ordered Pt2AgSe1.5S1.5 [P3m1] by PET-OMat-S+D3(BJ) (machine-learned potential) → energy of formation -0.33 eV/atom
AlCoCuTa [F-43m] by MACE-MPA-0 (machine-learned potential) → volume 13.5 Å³/atom
Ba4Mg3 [I4/mmm], Sr substituting for Ba (Sr_{Ba}) (4-fold site), 1 of 20 replaced by SG4 → density of states within about 0.4 eV of the Fermi level 1.058 states/eV per atom
GaLaNi2 [R-3m], Co substituting for Ni (Co_{Ni}), 1 of 16 replaced by r2SCAN → lattice constant a 4.171 Å, lattice constant c 14.49 Å, mean distance from the doped site to its 10 nearest neighbours 2.704 Å, change in volume per atom -0.103 %
Al4CoRu5TiW [Pmm2] by PBEsol → density of states within about 0.4 eV of the Fermi level 0.411 states/eV per atom, largest spin moment on one atom 0.126 μB, energy of mixing from TiWRu6Al4 and TiWCo6Al4 in the Pmmm structure -4.581 meV/atom
(110) Ag4InSc5 surface [P4/mmm], slab thickness = 9.6 Å by PET-OMAD-S (machine-learned potential) → surface energy 1.15 J/m2
CN2Si [Pmn21] by PBEsol → energy of formation -0.14 eV/atom
(110) CaPt2Y surface [Fm-3m], slab thickness = 4.9 Å by r2SCAN (remark: doubtful) → density of states within about 0.2 eV of the Fermi level 0.667 states/eV per atom